[r2SCAN+rVV10] bare Mo(110), reaction Mo(CO)6 → Mo(CO)5* + CO* at a full inhibitor layer of 1,3-dimethylimidazol-2-ylidene (bound by IMe → C5H7N2* + ½ H2; 2.6 per nm²), 1.54 nm² cell (remark: not checked against measurements; an unconfirmed saddle; the inhibitors move aside, over an unknown barrier): ΔE‡ relative to the separated reactants = 1.00 eV, transition-state energy relative to the adsorbed state = 1.58 eV, ΔETS, inhibited minus uninhibited surface, each at its best site = 6.31 eV
[r2SCAN+rVV10] Si(111) capped by a monolayer of H, one on each topmost Si, etch step (*Si)SiF3 + HF(g) + H2O(g) → *SiH + H2O(g) + SiF4(g) (HF breaking the last Si-Si back bond, with H2O as the proton's relay; once the site has reacted with 2 HF), surface unit cell of 1.15 nm² (remark: the product probably lies well above its usual form): length of the newly formed Si-H bond in the product = 1.51 Å